Calculated properties

1. CdMg3S4 (space group R-3m): PET-OMAD-S (machine-learned potential) atomic volume 18 Å3/atom
2. Ba2HfMnO6 (space group Fm-3m): HISS (remark: not the ground state) total magnetic moment per atom 0.3 μB per atom
3. V2Cr3 (space group I4/mmm), -0.5% biaxial strain parallel to (110): MS0 mean density of states in a window of roughly ±0.2 eV centred on EF 0.655 states/eV per atom, E(ε) − E(0) 0.627 meV atom⁻¹, average in-plane stress (σxx + σyy)/2 (tensile > 0) -1.768 GPa
4. Hf2TiSiO8 (space group I-4m2): PBEsol average lattice thermal conductivity at 300 K 5.448 W/m-K, lattice thermal conductivity perpendicular to the c axis at 300 K 5.378 W/m-K, c-axis κ_lat at 300 K 5.588 W/m-K, direction-averaged lattice contribution to the thermal conductivity at 300 K with every element isotopically pure 5.461 W/m-K
5. K2TlTaSe4 (space group I-42m): DD-r²SCANH calculated minimum direct energy gap 3.626 eV
6. HfMnAu4 (space group P4/mmm), 4 GPa: HSE06 calculated electronic band gap 0.0 eV
7. Ta4Ge3Sn (space group R3m): HSE06 mean density of states in a window of roughly ±0.2 eV centred on EF 0.544 states/eV per atom
8. Y6Zn3Al2Ga (space group Immm): r2SCAN mean Ga–neighbor distance (8 nearest neighbors) 3.081 Å